DFT results

Ca8La in I4/mmm was studied in DFT (r2SCAN), where its magnetic moment equals 0.00 μB/atom. the (110) MgAs2O4 surface in P4_2/mbc was studied in DFT (r2SCAN), where its surface energy γ equals 0.36 J m-2. the (001) InSb2S4I surface in C2/m was studied in DFT (r2SCAN), where its surface energy γ equals 0.13 J m-2. Within DFT (r2SCAN), the (110) surface of VNi4Ge in C2/m is found to have a work function φ of 4.80 eV. Within hybrid DFT (HSE06), chalcopyrite CuAlS2 in I-42d is found to have a calculated bandgap energy of 3.14 eV. In the lab, it shows a band gap of 3.5 eV (chalcopyrite, 298 K). KCaF3 in Pm-3m was studied in DFT (r2SCAN), where its K_0 equals 55 GPa. Within G0W0@r2SCAN (with r2SCAN's spin-orbit coupling added), CdAlSbTe in R3m is found to have a calculated offset of the smallest direct gap above the band gap in G0W0 with SOC of 0.00 eV. Within DFT (r2SCAN), Ni5Ga6 in Immm is found to have a density ρ of 8.51 g/cc, a decomposition energy (negative if stable) of 43 meV atom⁻¹, a cohesive energy E_c of 4.03 eV per atom and a D(E_F) of 0.40 per eV per atom. The Vac_Pt^{0} defect in SrPtSi in P2_13 (Pt-rich) was studied in DFT (r2SCAN), where its formation enthalpy equals 3.54 eV. Within DFT (r2SCAN), BaSn3O4 in P-3m1 is found to have a K_0 of 20 GPa. Within G0W0@r2SCAN, before the exciton, Er(OH)Se in P2_1/m (remark: 4f levels left out) is found to have a calculated E_g (G0W0, no excitonic correction) of 3.88 eV. Hf4C3As in P6_3/mmc was studied in DFT (r2SCAN), where its magnetic moment equals 0.00 μB/atom. Ba2PdSi in R3m was studied in r2SCAN+rVV10, where its modulus of rigidity equals 6 GPa and its E equals 16 GPa. VW23Rh48 in Pm was studied in DFT (r2SCAN), where its modulus of rigidity equals 149 GPa and its E equals 384 GPa. Within DFT (r2SCAN), the (10-12) surface of LaPdP in P63/mmc is found to have a r2SCAN energy change on adsorption of H2S without dissociation of -0.83 eV. Within r2SCAN+rVV10, NiAs-type AlAs in P6_3/mmc is found to have an E_f of -0.32 eV per atom. Experiment gives AlAs (zincblende, F-43m) a formation enthalpy of -116.3 kJ/mol (300 K).